SrAuBi (F-43m), neutral Bi-on-Au antisite, 24-atom cell, from the pure elements | DFT-r2SCAN | formation enthalpy 2.2 eV
chalcopyrite GaAgSe2 (I-42d, no. 122), Re incorporated on the Ga sublattice (Re_Ga), 1 of 8 replaced | DFT-HSE06 (remark: doubtful: it includes the strain energy of another functional's geometry) | ΔE_sub 3.6 eV
LaTiO3 (R-3c), Cl substituting for O, 1 in 18 | LDA+U | near-Fermi-level density of states (DOS, window half-width ≈ 0.4 eV) 0.525 states/eV per atom
TiRh4Al5 (P4/mmm), (110) surface, 8.3 Å film | r2SCAN+SOC (remark: doubtful: it includes the strain energy of another functional's geometry) | surface energy per unit area 2.0 J/m²
AuSc4SeS2 (P2/m, no. 10), neutral vacant Se site (Va_Se), 32-atom cell, chemical potentials of the pure elements | r2SCAN+SOC | formation enthalpy 4.1 eV
(100)-oriented CuGe2As3 surface (Imm2, no. 44), 4.0 Å thick | PET-OMat-S (machine-learned potential) | surface energy per unit area 0.5 J/m²
MgRb2CsBr5 (Immm, no. 71), neutral vacant Br site (Va_Br) (next to 2 Mg), supercell of 36 atoms | SCAN+rVV10 | total spin magnetic moment of the cell 1 Bohr magnetons | largest local magnetic moment (spin contribution) 0.036 Bohr magnetons
Ta2NbWS8 (P3m1), neutral Nb vacancy, 48-atom cell, from the pure elements | rVV10 | formation enthalpy 5.2 eV
Hf6BGe2 (P31m) | DFT (LDA) | near-Fermi-level density of states (DOS, window half-width ≈ 0.4 eV) 0.714 states/eV per atom
Be2GeSiP4 (I-4, no. 82), S incorporated on the P sublattice (S_P), 1 of 16 replaced | OFR2 (remark: doubtful: it includes the strain energy of another functional's geometry) | ΔE_sub 0.3 eV
Zn5CdSe3Te3 (Cm, no. 8), Au incorporated on the Zn sublattice (Au_Zn) (site 3 of 5), 1 of 15 replaced | OFR2 (remark: doubtful: it includes the strain energy of another functional's geometry) | ΔE_sub 2.0 eV
Au4LaCa3 (Im-3m, no. 229), neutral vacant Au site (Va_Au), supercell of 32 atoms | DFT-r2SCAN | avg. 1NN radial relaxation around the defect (+ outward, − inward) 0.022 Å | largest atomic shift in the host crystal 0.049 Å
Y3NbRu4 (P4/mmm) | PET-OMat-S (machine-learned potential) | C44 40.21 GPa | Hill-averaged Poisson ratio 0.314 | longitudinal acoustic velocity (polycrystalline average) 4.919 km/s | transverse wave speed c_T in a polycrystalline solid 2.563 km/s | Debye temperature derived from elastic moduli 321.4 K
CaSn2Te3 (Immm) | DFT-r2SCAN | V/N 33 Å^3/atom
AgNb2F12 (P-1, no. 2) | rVV10 (remark: without LO-TO splitting) | highest Γ-point phonon frequency 698 cm^-1
La3NOS2 (C2/m, no. 12), Br incorporated on the S sublattice (Br_S) (6-fold site), 1 of 8 replaced | DFT-PBEsol | ΔE_sub 0.7 eV
K3B6O10Br (R3m), substitutional rubidium on the potassium site, 1 of 6 replaced | HSEsol | calculated largest gap near E_F 6.483 eV | calculated energy gap between occupied and unoccupied states 6.483 eV
PtHf3S8 (C2/m, no. 12), As incorporated on the S sublattice (As_S) (site 3 of 4), 1 of 24 replaced | rVV10 | total spin magnetic moment of the cell 1 Bohr magnetons | largest local magnetic moment (spin contribution) 0.320 Bohr magnetons
(100)-oriented AlTaB surface (Cmcm, no. 63), 9.9 Å thick | DFT-PBEsol | near-Fermi-level density of states (DOS, window half-width ≈ 0.2 eV) 0.586 states/eV per atom
(0001)-oriented AlCuW surface (P3_112, no. 151), 6.4 Å thick | DFT (LDA) (remark: doubtful: it includes the strain energy of another functional's geometry) | surface energy per unit area 2.1 J/m²
TlKO2 (R-3m, no. 166), H incorporated on the O sublattice (H_O), 1 of 26 replaced | r2SCAN+D3(BJ)-ATM | ΔE_sub 3.2 eV
ZnPd2V (P4/mmm, no. 123) | HSE03 | calculated electronic band gap 0.0 eV
(111)-oriented Rh3Ir surface (Pm-3m, no. 221), 10.9 Å thick | r2SCAN+SOC | near-Fermi-level density of states (DOS, window half-width ≈ 0.2 eV) 1.392 states/eV per atom
BaCdOS (P63mc), (11-20) surface, 4.2 Å film | HISS (remark: doubtful: it includes the strain energy of another functional's geometry) | surface energy per unit area 0.5 J/m²